HSE06 on r2SCAN geometries run on amorphous oxide with a metal composition of In:Ga:Zn = 5:1:3, Zn atom (bonded to 4 O; 2.61 Å from the defect) at an O vacancy holding one H (charge +1; as H on metal; the missing O was bonded to 3 In and 1 Zn; nearest metals In at 1.9 Å, In at 2.5 Å, In at 2.5 Å, Zn at 2.6 Å and In at 3.3 Å) (remark: such values missed their lab check; a learned potential made the glass; includes a lasting rearrangement of the glass; the sign means little, as η is near 1) finished: electric quadrupole interaction constant C_Q(⁶⁷Zn) = 31.3 MHz
RPBE run on platinum (Fm-3m), substitutional Mn (Mn_Pt) finished: on-site magnetic moment of the solute = 3.8 μB, defect-induced change in total magnetic moment = 5.0 μB
transition-state theory on r2SCAN+rVV10 run on low-cristobalite SiO2(101) with 4.9 F per nm², ligand transfer F* + NbCl5 → Cl* + NbFCl4, which hands Cl to a top Si atom (originally bonded to 3 O and 1 F), 1.63 nm² supercell (remark: this method missed its lab check on barriers; a higher saddle may lie on the way) finished: log10 of the reaction rate per free site (s⁻¹) from the gas at 1 Torr and 150 °C = -7.9, log10 of the reaction rate per free site (s⁻¹) from the gas at 1 Torr and 250 °C = -6.5, log10 of the reaction rate per free site (s⁻¹) from the gas at 1 Torr and 350 °C = -5.4, log10 of the rate coefficient in s⁻¹ for crossing the activation barrier from the adsorbed state, 150 °C = -0.6, log10 of the rate coefficient in s⁻¹ for crossing the activation barrier from the adsorbed state, 250 °C = 1.8, log10 of the rate coefficient in s⁻¹ for crossing the activation barrier from the adsorbed state, 350 °C = 3.4
r2SCAN+rVV10 run on individual Ru atom on free-standing graphene with a pore-6 defect (six atoms of one ring removed) and 6 O substitutionals on the rim sites (remark: this method missed its lab check) finished: −ΔE_ads at the most stable site, relative to the free atom = 1.61 eV, lowest-energy-site energy with respect to bulk ruthenium = 5.06 eV, most favorable site energy, adatom on the perfect sheet as reference = -0.17 eV
optB88-vdW//r2SCAN+rVV10 run on clean Ru(0001) surface, (cyclopentadienyl)tris(dimethylamido)hafnium adsorbed on a full inhibitor layer of methanethiol (bound by MeSH → CH3S* + ½ H2; 6.3 per nm²), surface cell area 1.57 nm² (remark: not checked against measurements) finished: E_ads of the molecule (negative = bound) = -0.83 eV
ωB97M-V/SMD//B3LYP-D4 run on aqueous-phase scission of the tantalum–oxygen bond in TaO(OH)2-OTaO(OH)2 (a molecular model for Ta2O5) by HF, 3 extra explicit H2O, [etchant] = 1 M, incoming ligand coordinates to the metal first (remark: this method missed its lab check; includes the metal's uptake of water; the metal may hold too few waters; forms with a further bridge, which can be much lower, were left out) finished: ΔG_PC relative to isolated reactants (T = 25 °C) = -83.8 kJ mol⁻¹
harmonic transition-state theory on r2SCAN+rVV10//rev-vdW-DF2 run on reaction Mo(CH2CHCH2)Cp(CO)2* → Mo(CH2CHCH)Cp(CO)2* + H* on Mo(110) precovered with 1.7 CH2CHCH2 per nm², supercell area of 1.75 nm² (remark: the same calculation in rev-vdW-DF2 missed its lab check on clean surfaces' barriers; an adsorbed state may be short-lived; may be too fast, as any rise to the separated fragments isn't counted) finished: log10(k_1/s⁻¹), forward step, T = 200 °C = 9.4, log10(k_1/s⁻¹), forward step, T = 300 °C = 10.1, log10(k_1/s⁻¹), forward step, T = 400 °C = 10.7
r2SCAN run on Li interstitial in a-W2N, seeded in the largest open-volume sites and relaxed, site-averaged (remark: this method missed its lab check; a learned potential made the glass; the glass settled further at some sites; some hops don't start from their lowest state; a lower path may be missing; single hops understate the barrier to diffusion) finished: lowest single-hop migration barrier = 1.38 eV, solution energy at the saddle point of the lowest-barrier hop, relative to bulk Li = 0.38 eV
HSE06 on r2SCAN geometries run on amorphous In-Ga-Zn oxide (In:Ga:Zn = 10:1:1), O atom (bonded to 4 In; to 3 In without the defect; 2.54 Å from the defect) at an O vacancy holding two H (charge 0; as two H on metals; the missing O was bonded to 3 In and 1 Zn; nearest metals In at 2.1 Å, In at 2.2 Å, Zn at 2.3 Å, In at 3.1 Å and In at 3.2 Å) (remark: such values missed their lab check; a learned potential made the glass; the sign means little, as η is near 1) finished: NQCC C_Q for ¹⁷O = 1.65 MHz
transition-state theory on r2SCAN+rVV10 run on Cu(100), with half a layer of Cl in fourfold hollows (c(2×2)), reaction SiMe3(NMe2) → C5H14NSi* + H* (by C-H scission, on the surface's metal atoms; SiMe3(NMe2) = (dimethylamino)trimethylsilane), 10 Pa gas pressure, 1.01 nm² cell (remark: this method missed its lab check on sticking probabilities; assumes that the H is carried off) finished: log10 of the net rate per site in s⁻¹ at 150 °C, ignoring competing reactions = -12.7, log10 of the net rate per site in s⁻¹ at 250 °C, ignoring competing reactions = -10.6, log10 of the net rate per site in s⁻¹ at 350 °C, ignoring competing reactions = -9.1, log10 of the net rate per site in s⁻¹ at 450 °C, ignoring competing reactions = -8.0
scalar-relativistic LDA run on pair of neutral Nb and Sb atoms in vacuum, lowest state found, head-on (180° c.m. scattering), c.m. energies (remark: not checked against measurements) finished: distance of closest approach r_0 at E = 1000 eV = 0.701 angstrom, distance of closest approach r_0 at E = 3000 eV = 0.4997 angstrom
r2SCAN+rVV10//PBE0-D3(BJ) run on gas-phase reaction cyclo[CH(CH(CH3)2)CH2CH2CH(CH3)CH2CH2] → cyclo[CH(CH3)CH2CH2CHCH2CH2] + CH3CHCH3 (remark: not checked against measurements) finished: ΔH_rxn at 298 K = 302.1 kJ mol⁻¹
rev-vdW-DF2 run on CH3N(C)CH2 adsorbed on Co(0001) finished: shortest C–Co bond length between adsorbate and surface = 1.84 angstrom, shortest N–Co bond length between adsorbate and surface = 2.11 angstrom, max. C-N bond length (adsorbate) = 1.48 angstrom, carbon–hydrogen bond length in the adsorbate = 1.10 angstrom
r2SCAN run on amorphous oxide of Ga and Zn in the atomic ratio 1:2, H atom (of a hydroxyl; nearest O at 1.003 and 1.70 Å; its O has Ga at 1.88 Å (which has 4 O), Zn at 1.98 Å (4 O), Zn at 2.24 Å (5 O)) at interstitial H (charge +1; as a hydroxyl; nearest metals Ga at 2.4 Å, Zn at 2.5 Å, Zn at 2.5 Å, Zn at 2.6 Å and Zn at 2.8 Å) (remark: such values missed their lab check, which had only other elements; a learned potential made the glass; includes a lasting rearrangement of the glass) finished: ²H NMR quadrupolar coupling parameter C_Q = 0.187 MHz, asymmetry parameter η of the electric field gradient tensor = 0.07
r2SCAN-D4/SMD//B3LYP-D4 run on wet-etch step in which aqueous HF2⁻ breaks the Si-O bond of the SiO2 cluster model Si(OSiH3)F2-OSiH3, explicit solvation by 3 further H2O, 1 mol dm⁻³ etchant, by an associative mechanism (remark: this method missed its lab check) finished: ΔG‡(25 °C, largest rise from reactants or any earlier minimum) = 23.2 kJ mol⁻¹, log10 of the per-bond transition state theory rate in s⁻¹ at 25 °C in 1 M etchant = 8.7
ωB97M-V/C-PCM//B3LYP-D4 run on Si–Si scission in Si(SiH3)2(OH)-SiH3 (Si cluster model) by HO2⁻ in water without O–O scission, explicit solvation by 3 further H2O, 1 mol dm⁻³ etchant, by an associative mechanism (remark: this method missed its lab check) finished: ΔG‡(25 °C, largest rise from reactants or any earlier minimum) = 39.2 kJ mol⁻¹, log10 of the per-bond transition state theory rate in s⁻¹ at 25 °C in 1 M etchant = 5.9
r2SCAN + transition-state theory with r2SCAN vibrations run on dinickel silicide (Pnma), Ni-rich by 0.2 at.% (remark: this method missed its lab check on diffusion in compounds; a lower path may exist) finished: activation energy for net-transport (non-tracer) diffusion of whole formula units along the c axis at 300 °C = 2.54 eV, lg(D_∥c/(cm²/s)) for net, non-tracer transport of complete formula units, T = 100 °C = -36.7, lg(D_∥c/(cm²/s)) for net, non-tracer transport of complete formula units, T = 300 °C = -24.7, lg(D_∥c/(cm²/s)) for net, non-tracer transport of complete formula units, T = 400 °C = -21.4, frequency factor D_0 for net mass transport of complete formula units along [001], not tracer diffusion = 0.004 cm²/s, c-axis activation volume for net diffusive transport of whole formula units (not tracer diffusion) = 1.15 atomic volumes
ωB97M-V//ωB97X-D3(BJ) run on gas-phase dissociation n-C4F9⁻ → n-C3F7 + CF2⁻, parent molecule: nonafluorobutyl radical (remark: not checked against measurements) finished: 0 K dissociation energy = 4.15 eV
scalar-relativistic r2SCAN run on pair of neutral O and Mn atoms in vacuum, lowest electronic state found, unrestricted calculation finished: ⟨S²⟩ value at R = 0.125 Å = 3.75, ⟨S²⟩ value at R = 0.15 Å = 3.75, ⟨S²⟩ value at R = 0.2 Å = 0.81, ⟨S²⟩ value at R = 0.25 Å = 0.78, ⟨S²⟩ value at R = 0.3 Å = 0.78, ⟨S²⟩ value at R = 0.35 Å = 0.79
HSE06 on r2SCAN geometries run on low-density amorphous structure of InGaZnO4 at 5.53 grams per cubic centimetre, O atom (bonded to 1 In, 1 Ga and 2 Zn at 1.86 to 2.34 Å), pristine structure from quench run 7 (remark: such values missed their lab check; a learned potential made the glass) finished: NQCC C_Q for ¹⁷O = 1.26 MHz
r2SCAN run on amorphous oxide with a metal composition of In:Ga:Zn = 1:1:2, Zn atom (bonded to 4 O; 3.47 Å from the defect) at an O vacancy holding one H (charge +1; as H on metal; the missing O was bonded to 2 In and 2 Zn; nearest metals In at 1.9 Å, Zn at 2.5 Å, In at 2.6 Å, Zn at 3.0 Å and Zn at 3.4 Å) (remark: such values missed their lab check; a learned potential made the glass) finished: electric quadrupole interaction constant C_Q(⁶⁷Zn) = 28.2 MHz, asymmetry parameter η of the electric field gradient tensor = 0.65
PBEsol run on rock salt titanium(IV) carbide finished: cell parameter a = 4.293 angstrom [measured: a = 4.327 Å (NaCl type, bulk)]
r2SCAN-D4/SMD//B3LYP-D4 with no outer waters run on aqueous conversion of [Ge(H2PO4)2(OH)2(H2O)] (trigonal bipyramidal, singlet, ligand bound by 2 phosphoryl O, protonated at phosphoryl O ×4) to [Ge(H2PO4)2(OH)2] (tetrahedral, singlet, ligand bound by 2 phosphoryl O, protonated at phosphoryl O ×4), balanced by liquid water; ligand, in any protonation state: phosphate (remark: not checked against measurements) finished: Gibbs energy change under standard-state conditions at 25 °C = -1.7 kJ mol⁻¹
rev-vdW-DF2//r2SCAN+rVV10 run on bare TiN(100), reaction pyridine → C5H4N* + H* (by C-H scission, with the H going to the surface's N), 1.16 nm² cell (remark: r2SCAN+rVV10 missed its lab check on barriers; its electronic state is in doubt) finished: activation energy from the adsorbed state = 1.13 eV, saddle-point energy relative to the isolated reactants = 0.19 eV